CH3CH2OH(ad) → CH2CH2OH(ad) + H(ad) on EtCp/Rh(111) (EtCp precoverage 1.9 × 10¹⁴ cm⁻²), 1.57 nm² cell; rev-vdW-DF2; length of the breaking C-H bond in the transition state 1.49 Å; rigid-slab imaginary frequency at the first-order saddle point, given as a positive number 915 1/cm; q_ads(TS), net Bader charge -0.07 e; ZPE correction to the forward barrier -0.15 eV
reaction of adsorbed MeCp with adsorbed O to give cyclo[C(CH2)CHCHCHCH]* and OH* on Ir(100); rev-vdW-DF2 (remark: the barrier may be too low, as DFT didn't follow the whole path); length of the breaking C-H bond in the transition state 1.35 Å; H···O distance in the TS geometry (bond making) 1.20 Å; rigid-slab imaginary frequency at the first-order saddle point, given as a positive number 1002 1/cm; q_ads(TS), net Bader charge -0.71 e; ZPE correction to the forward barrier -0.12 eV
reaction Mo(CH2CHCH2)Cp(CO)2* → Mo(cyclo[CCHCHCHCH])(CH2CHCH2)(CO)2* + H* on Mo(110) precovered with 9.1 NH per nm², 1.75 nm² cell; rev-vdW-DF2 (remark: the layer has a lower arrangement that the search missed; the barrier may be too high, as the path starts above the reactants' lowest state; the layer rearranges into a higher form than its reference, and a lower one may exist); length of the breaking C-H bond in the transition state 1.41 Å; rigid-slab imaginary frequency at the first-order saddle point, given as a positive number 893 1/cm; q_ads(TS), net Bader charge -2.67 e; ZPE correction to the forward barrier -0.19 eV
CH3CH(CH3)OH* → CH3C(CH3)OH* + H* on Ru(0001) precovered with 9.8 CO/nm², 1.02 nm² cell; rev-vdW-DF2 (remark: the barrier may be too high, as the path starts above the reactants' lowest state; the barrier may be too low, as DFT didn't follow the whole path); length of the breaking C-H bond in the transition state 1.80 Å; rigid-slab imaginary frequency at the first-order saddle point, given as a positive number 264 1/cm; q_ads(TS), net Bader charge 0.45 e; ZPE correction to the forward barrier -0.19 eV
reaction Sc(N(CH3)2)2* → Sc(CH3NCH2)(N(CH3)2)* + H* on Sc/Si-terminated ScSi(010) (axes c < a < b); rev-vdW-DF2 (remark: the barrier may be too low, as DFT didn't follow the whole path); length of the breaking C-H bond in the transition state 1.59 Å; rigid-slab imaginary frequency at the first-order saddle point, given as a positive number 1049 1/cm; q_ads(TS), net Bader charge -0.66 e; ZPE correction to the forward barrier -0.16 eV
the reaction HfCpCl3* → Hf(cyclo[CCHCHCHCH])Cl3* + H* on Hf/N-terminated HfN(100); rev-vdW-DF2; length of the breaking C-H bond in the transition state 1.57 Å; rigid-slab imaginary frequency at the first-order saddle point, given as a positive number 1065 1/cm; q_ads(TS), net Bader charge -1.36 e; ZPE correction to the forward barrier -0.17 eV
CH3N(CH2)CH2CH2N(CH3)CH3* dissociation to CH3N(CH3)CH2CH2N(CH2)CH2* + H* on the CoSi2(110) surface exposing both Co and Si; rev-vdW-DF2 (remark: the barrier may be too low, as DFT didn't follow the whole path); length of the breaking C-H bond in the transition state 1.58 Å; rigid-slab imaginary frequency at the first-order saddle point, given as a positive number 628 1/cm; q_ads(TS), net Bader charge -1.09 e; ZPE correction to the forward barrier -0.18 eV
dissociation of adsorbed cyclo[CH2CH2CH2CH2CH] into cyclo[CH2CH2CH2CHCH]* and H* on Cu(111); rev-vdW-DF2; length of the breaking C-H bond in the transition state 1.50 Å; rigid-slab imaginary frequency at the first-order saddle point, given as a positive number 967 1/cm; q_ads(TS), net Bader charge -0.19 e; ZPE correction to the forward barrier -0.15 eV
CH3CH2CH2CH2(a) → CH3CH2CH2CH(a) + H(a) on the Al-terminated (10-11) face of Ni2Al3; rev-vdW-DF2; length of the breaking C-H bond in the transition state 1.69 Å; rigid-slab imaginary frequency at the first-order saddle point, given as a positive number 1205 1/cm; q_ads(TS), net Bader charge -1.52 e; ZPE correction to the forward barrier -0.16 eV
cyclo[CH2CH2CH2CHCH2CH2CHCH]* → cod* + H* on Pt(111), cod: 1,5-cyclooctadiene; rev-vdW-DF2; length of the breaking C-H bond in the transition state 1.71 Å; rigid-slab imaginary frequency at the first-order saddle point, given as a positive number 573 1/cm; q_ads(TS), net Bader charge 0.28 e; ZPE correction to the forward barrier -0.15 eV
reaction MoCp2* → Mo(cyclo[CCHCHCHCH])(Cp)* + H* on Mo/Si-terminated tetragonal MoSi2(110); rev-vdW-DF2; length of the breaking C-H bond in the transition state 1.61 Å; rigid-slab imaginary frequency at the first-order saddle point, given as a positive number 623 1/cm; q_ads(TS), net Bader charge -0.52 e; ZPE correction to the forward barrier -0.12 eV
the reaction NiCp(NO)* → Ni(cyclo[CCHCHCHCH])(NO)* + H* on Si-terminated NiSi2(111) precovered with 15.6 Ni per nm², 1.15 nm² cell; rev-vdW-DF2; length of the breaking C-H bond in the transition state 2.02 Å; rigid-slab imaginary frequency at the first-order saddle point, given as a positive number 302 1/cm; q_ads(TS), net Bader charge -0.58 e; ZPE correction to the forward barrier -0.13 eV
HCO* dissociating to CO* + H* on Al/Cu-terminated η2-CuAl(001) (b < c < a); rev-vdW-DF2; length of the breaking C-H bond in the transition state 1.70 Å; rigid-slab imaginary frequency at the first-order saddle point, given as a positive number 291 1/cm; q_ads(TS), net Bader charge -0.95 e; ZPE correction to the forward barrier -0.16 eV
the reaction iPr-dad* → CH3CH(CH2)NCHCHNCH(CH3)CH3* + H* on Al-terminated NiAl(100), iPr-dad: 1,4-diisopropyl-1,4-diazabutadiene; rev-vdW-DF2; length of the breaking C-H bond in the transition state 1.44 Å; rigid-slab imaginary frequency at the first-order saddle point, given as a positive number 1287 1/cm; q_ads(TS), net Bader charge -2.41 e; ZPE correction to the forward barrier -0.13 eV
surface step N(CH3)2* → CH3NCH2* + H* on the Si-terminated (011) facet of MnP-structured RhSi (axis convention b < a < c) at 12.6 Si/nm² precoverage, 1.58 nm² cell; rev-vdW-DF2 (remark: the surface itself rearranges; the search may have missed a lower arrangement of the layer; the barrier may be too low, as DFT didn't follow the whole path); length of the breaking C-H bond in the transition state 1.82 Å; rigid-slab imaginary frequency at the first-order saddle point, given as a positive number 305 1/cm; q_ads(TS), net Bader charge -0.81 e; ZPE correction to the forward barrier -0.18 eV
reaction CoCp(CO)2* → Co(cyclo[CCHCHCHCH])(CO)2* + H* on Co/Si-terminated CoSi(100) precovered with 1.9 (Cp) per nm², 1.56 nm² cell; rev-vdW-DF2; length of the breaking C-H bond in the transition state 1.49 Å; rigid-slab imaginary frequency at the first-order saddle point, given as a positive number 545 1/cm; q_ads(TS), net Bader charge -0.63 e; ZPE correction to the forward barrier -0.15 eV
reaction Cu(dmap)* → Cu(CH3N(CH3)CH2C(CH3)O)* + H* on Al/Cu-terminated θ-CuAl2(101), dmap: 1-dimethylamino-2-propoxide; rev-vdW-DF2 (remark: the barrier may be too low, as DFT didn't follow the whole path); length of the breaking C-H bond in the transition state 2.39 Å; rigid-slab imaginary frequency at the first-order saddle point, given as a positive number 90 1/cm; q_ads(TS), net Bader charge -1.64 e; ZPE correction to the forward barrier -0.22 eV
conversion of adsorbed cyclopentadiene to surface-bound cyclopentadienyl and atomic hydrogen on the Al/Ru-terminated (110) face of RuAl; rev-vdW-DF2; length of the breaking C-H bond in the transition state 1.48 Å; rigid-slab imaginary frequency at the first-order saddle point, given as a positive number 711 1/cm; q_ads(TS), net Bader charge -0.77 e; ZPE correction to the forward barrier -0.14 eV
the reaction Ni(dmap)2* → Ni(CH3N(CH3)CHCH(CH3)O)(dmap)* + H* on Ni/Si-terminated NiSi(111) precovered with 5.2 Cl per nm², 1.54 nm² cell, dmap: 1-dimethylamino-2-propoxide; rev-vdW-DF2 (remark: the layer rearranges into a higher form than its reference, and a lower one may exist; the search may have missed a lower arrangement of the layer); length of the breaking C-H bond in the transition state 1.87 Å; rigid-slab imaginary frequency at the first-order saddle point, given as a positive number 236 1/cm; q_ads(TS), net Bader charge -1.38 e; ZPE correction to the forward barrier -0.15 eV
reaction ZrCp2Cl2* → Zr(cyclo[CCHCHCHCH])CpCl2* + H* on Al-terminated D023-ZrAl3(110); rev-vdW-DF2; length of the breaking C-H bond in the transition state 1.37 Å; rigid-slab imaginary frequency at the first-order saddle point, given as a positive number 898 1/cm; q_ads(TS), net Bader charge -1.12 e; ZPE correction to the forward barrier -0.19 eV
reaction CpH* → (Cp)* + H* on Ni-terminated δ-Ni2Si(100) (axes b < a < c) precovered with 15.3 Si per nm², 1.05 nm² cell; rev-vdW-DF2; length of the breaking C-H bond in the transition state 1.35 Å; rigid-slab imaginary frequency at the first-order saddle point, given as a positive number 876 1/cm; q_ads(TS), net Bader charge -0.46 e; ZPE correction to the forward barrier -0.20 eV